Simulation summary

| Formula | Symmetry | System | Method | Remark | Result |
|---|---|---|---|---|---|
| gaseous SiEtF2 | - | name: ethyldifluorosilicon | binary-encounter-Bethe (BEB) theory on Hartree-Fock orbitals with an ωB97M-V threshold | not checked against measurements | Maxwellian-averaged ionization rate coefficient at an electron temperature of 2 eV 2e-16 m³/s; Maxwellian-averaged ionization rate coefficient at an electron temperature of 3 eV 1.5e-15 m³/s; Maxwellian-averaged ionization rate coefficient at an electron temperature of 5 eV 9.6e-15 m³/s; Maxwellian-averaged ionization rate coefficient at an electron temperature of 10 eV 5.5e-14 m³/s |
| amorphous Ga-Zn oxide (Ga:Zn = 1:1) | - | Ga atom (with a share of the trapped electrons; neighbours O at 1.88, 1.90 and 1.94 Å; nearest metal Ga at 2.41 Å; 4.46 Å from the defect) at interstitial H (charge -1; as a hydroxyl; nearest metals Ga at 2.4 Å, Ga at 2.5 Å, Zn at 2.5 Å, Ga at 2.7 Å and Ga at 2.9 Å) | r2SCAN meta-GGA | such values missed their lab check; a learned potential made the glass; metals trap two of the electrons, and in HSE06 such forms are almost never as stable as charge +1; includes a lasting rearrangement of the glass | ⁷¹Ga C_Q -20.6 MHz; EFG asymmetry parameter η 0.45 |
| bare ruthenium(0001) | - | reaction MoO2Cl2 → MoO2Cl* + Cl* at a full inhibitor layer of acetic acid (bound by AcOH → C2H3O2* + ½ H2; 7.6 per nm²), less one molecule per cell,, at a gas pressure of 10 Pa, in a 1.57 nm² simulation cell | transition-state theory on rev-vdW-DF2//r2SCAN+rVV10 | not checked against measurements; from a constrained structure, not a true saddle; the adsorbed precursor is ionized, so this holds only at about one per cell; the top may be a constrained point on the way into the layer; with estimated vibrations | log10 of the rate constant from the adsorbed state in s⁻¹ at 400 °C 9.6 |
| gaseous SiMeI3 | - | name: triiodo(methyl)silane | ωB97M-V without VV10//ωB97X-D3(BJ) | - | dipole moment 1.51 D |
| clean strained Si(001)-(2×1), ε∥ = −1.5% | - | reaction C (second layer) + Si (top layer) → C (top layer) + Si (second layer) (direct exchange between the top two layers; the two bonded atoms swap places directly, with no adatom or vacancy to help), 2.29 nm² surface cell | rev-vdW-DF2//r2SCAN+rVV10 | not checked against measurements; a bare dimer is flat rather than buckled in some state | forward reaction barrier, Ea,fwd 2.18 eV; ΔE‡_rev 2.34 eV |
| InGaZnO₄ (amorphous, low density, 5.24 g/cm³) | - | O atom (bonded to 1 In, 1 Ga and 1 Zn; 2.85 Å from the defect) at interstitial H (charge -1; as H on metal; nearest metals In at 1.8 Å, In at 1.9 Å, Zn at 2.8 Å, Zn at 3.0 Å and Zn at 3.3 Å) | HSE06 on r2SCAN geometries | such values missed their lab check; a learned potential made the glass; usually not the lowest form at this charge; includes a lasting rearrangement of the glass | ¹⁷O NMR quadrupolar coupling parameter C_Q 4.97 MHz |
| monoclinic HfO₂ | - | Cu substituting for Hf (Cu_Hf), M_tot = 2 μ_B at q = -1, M_tot = 1 μ_B at q = -2, metastable state at q = -2 | HISS + one-dimensional multiphonon theory with HSE06 coupling | the spin is unsure; the host also self-traps holes; from an extrapolated curve; other routes probably dominate; depends on where the coupling is taken; such values missed their lab check badly, and real capture can be far faster | direct multiphonon hole capture cross-section at 300 K, charge state -2 6.3e-16 cm² |
| reaction between CH₃COOH and SiF₂(OSiH₃)₂ in aqueous solution giving SiF₂(OSiH₃)(OC(O)(CH₃)) and SiH₃(OH) | - | undissociated solutes at 1 mol L⁻¹ in pure water, no explicit solvent molecules | LC-ωPBE-D3(BJ)/SMD//B3LYP-D4 | checked against only a few measurements | Gibbs free energy of reaction at 25 °C 44.2 kJ mol⁻¹ |
| Si0.5Ge0.5(100)-(2×1), with one H on each dimer atom | - | band of the symmetric C-H stretch of CH3 bonded to N (6 modes per cell) at the reacting site after the step Si-H* + Hf(NMe2)4 → Si-Hf(NMe2)3* + HNMe2, 1.2 nm² cell | DFT (PBEsol) | not checked against measurements; one random arrangement of the alloy; the product may have lower forms | infrared intensity per cell for polarization perpendicular to the surface 57 km/mol |
| gaseous SiMe3Et | - | - | PBE0-D3(BJ) | - | shortest centre–ligand Si–C bond length 1.876 angstrom; maximum centre–ligand Si–C bond distance 1.883 angstrom; IAO atomic charge at the Si center 1.18 e; Bader partial charge on the Si centre 2.84 e |
| Si–N bond cleavage by F⁻ in the silicon nitride cluster model Si(OH)₃-NH₂ in aqueous solution | - | no further explicit waters, etchant at 1 mol/L, associative path | ωB97M-V/C-PCM//B3LYP-D4 | this method missed its lab check; with so few waters the separated reactants lie too high, so the etchant seems too reactive | ΔGRC relative to isolated reactants (T = 25 °C) -30.3 kJ mol⁻¹; ΔG of TS1 for Si-F bond formation at 25 °C with respect to the separate reactants 41.8 kJ mol⁻¹; free energy of the adduct intermediate relative to the isolated reactants at 25 °C 1.7 kJ mol⁻¹; relative free energy of the product complex (PC) at 25 °C, with the sum of the isolated reactants set to zero -55.9 kJ mol⁻¹ |
| decomposition of surface-bound WOBr to surface-bound WO and bromine adatom on W(110) | - | - | rev-vdW-DF2 | this method puts whole depositions too far uphill | ΔE_rxn (species adsorbed separately) 0.47 eV |
| gas-phase reaction Zn(C2H5)(acac) → Zn(acac) + C2H5 | - | acac: acetylacetonate | a collision-limit estimate on ωB97M-V//PBE0-D3(BJ) with Lindemann falloff | not checked against measurements | log₁₀ kub (s⁻¹), upper bound at T = 300 °C and p(N₂) = 100 Pa -6.7 |
| α-cristobalite SiO2(101) with 4.9 single silanols per nm² | - | band of the symmetric Si-Cl stretch of Cl bonded to Si (mixed with the skeletal bend at Si bonded to C, two Cl and O; one mode per cell) at the reacting site after the step O-H* + Si(nPr)Cl3 → O-Si(nPr)Cl2* + HCl, 1.6 nm² cell | r2SCAN+rVV10 | such values missed their lab check in r2SCAN+rVV10; the product may have lower forms | harmonic normal-mode frequency 503 1/cm; harmonic wavenumber after deuteration (H → D) 480 1/cm |
| amorphous In-Ga-Zn-O (In:Ga:Zn = 5:1:6) | - | O atom (neighbours Zn at 1.96 Å (which has 4 O), Zn at 2.13 Å (4 O), In at 2.17 Å (5 O), In at 2.30 Å (4 O); 2.91 Å from the defect) at an O vacancy holding one H (charge 0; as H on metal; the missing O was bonded to 2 In and 2 Zn; nearest metals In at 1.8 Å, In at 2.0 Å, In at 2.5 Å, Zn at 2.5 Å and Zn at 2.8 Å) | LAK on r2SCAN geometries | not checked against measurements; a learned potential made the glass; it may ionize in a larger cell; this form is never the stable one in HSE06 | isotropic ¹⁷O hyperfine constant a_iso -61.3 MHz; principal value of A(¹⁷O) with the smallest magnitude -51.8 MHz; oxygen-17 principal hyperfine parameter A of intermediate magnitude -52.2 MHz; principal ¹⁷O HFCC (largest in magnitude) -79.9 MHz |
| gas-phase silylation Co(acac)2 + SiH4 → Co(SiH3)(acac) + Hacac | - | Hacac: acetylacetone (enol), acac: acetylacetonate | transition-state theory with Eckart tunneling on ωB97M-V//ωB97X-D3(BJ) | not checked against measurements | log10 k at 100 °C (high-pressure limit, k in cm³ molecule⁻¹ s⁻¹) -35.2; log10 k at 200 °C (high-pressure limit, k in cm³ molecule⁻¹ s⁻¹) -30.3; log10 k at 300 °C (high-pressure limit, k in cm³ molecule⁻¹ s⁻¹) -27.1; log10 k at 400 °C (high-pressure limit, k in cm³ molecule⁻¹ s⁻¹) -24.9 |
| the aqueous cleavage of the Si-F bond of Si(OSiH3)3-F (a cluster model of fluorinated SiO2) by water (helped by H3PO4) | - | 3 further explicit waters, etchant at 1 mol/L, associative path | PBE0-D3(BJ)/SMD//B3LYP-D4 | this method missed its lab check; the change with temperature is unreliable | common logarithm of the transition-state theory (TST) rate per bond per second in 1 molar etchant at 80 °C 0.4; common logarithm of the transition-state theory (TST) rate per bond per second in 1 molar etchant at 160 °C 0.6 |
| rutile SnO₂ | P4₂/mnm | In substituting for Sn (In_Sn), global-minimum configuration found for each charge state | HSEsol | not checked against measurements | V_rel (q = 0) 5.3 Å3 |
| O-site N dopant in amorphous InGaZnO (In/Ga/Zn = 3/1/2) | - | at the position of a host O atom formerly bound to In (2.07 Å), In (2.13 Å) and In (2.15 Å) | HSE06 (relaxed in HSE06) | a learned potential made the glass; not checked against measurements, and a related check on crystals missed; one site in one model | charge-state transition level (0/1-) under the CBM -0.34 eV; charge-state transition level (0/1-) referenced to the VBM 2.73 eV |
| single Ta atom on freestanding pristine monolayer 1T-PtS₂ | - | - | r2SCAN+rVV10 | this method missed its lab check; may not be converged | binding energy at the most stable site, relative to the free atom (positive = bound) 7.93 eV; relative energy of the permeation transition state (reference: isolated atom) -4.98 eV; energy relative to bulk Ta at its deepest site 0.37 eV; energy relative to bulk Ta at the transition state for passing through 3.33 eV |
| dissociation of adsorbed SiF₄ into adsorbed SiF₃ and F on Ni/Si-terminated NiSi(010) (b < a < c setting) | - | - | harmonic transition-state theory on optB88-vdW//rev-vdW-DF2 | the same calculation in rev-vdW-DF2 missed its lab check on barriers | 200 °C forward rate constant, log10(k/s⁻¹) 4.5; 300 °C forward rate constant, log10(k/s⁻¹) 5.8; 400 °C forward rate constant, log10(k/s⁻¹) 6.7; log10(k_rev/s⁻¹) at 300 °C, per site at unit coverages -0.3; log10 of the fraction of gas-phase collisions with the surface that lead to reaction at 300 °C -7.0 |
| monoclinic ZrO2 | P21/c | Ru on Zr's site, net spin 0 μB at charge -2 and 1 μB at charge -3 | HISS | a lower electronic state was found; one charge is never the lowest (negative U); one vibration describes it poorly; from an extrapolated curve; such barriers missed their lab check, and real ones can be far lower | activation barrier for capture of an electron at charge -2, Marcus model 0.48 eV |
| a-Ga₂O₃ | - | Ga atom (with a share of the trapped electrons; neighbours O at 1.88, 1.98 and 2.04 Å; nearest metal Ga at 2.63 Å; 1.52 Å from the defect) at an O vacancy (charge 0; the missing O was bonded to 3 Ga; nearest metals Ga at 1.5 Å, Ga at 1.6 Å, Ga at 2.5 Å, Ga at 3.3 Å and Ga at 3.3 Å) | r2SCAN meta-GGA | not checked against measurements; a learned potential made the glass; with the core hole its sign may differ | initial-state Ga 1s core-level shift (CLS) from the mean Ga binding energy in the defect-free film 0.01 eV; initial-state gallium 1s core-electron binding energy minus that of the same atom without the defect -0.02 eV |
| the gas-phase ion-pair formation e⁻ + MnOBr2 → MnOBr⁺ (rearranged) + Br⁻ + e⁻ | - | - | ωB97M-V//ωB97X-D3(BJ) | not checked against measurements | thermodynamic energy threshold E_thr at 0 K 8.28 eV |